Simulation summary

Ta5Nb2Ru7 [P4/mmm] | revPBE (remark: doubtful: it includes the strain energy of another functional's geometry) | formation energy per atom: -0.3 eV/atom